## trigonal Ga$_3$NPAs [#156], under 10 GPa
PET-OMat-S (machine-learned potential) results
mean atomic volume: 16.8 Å3/atom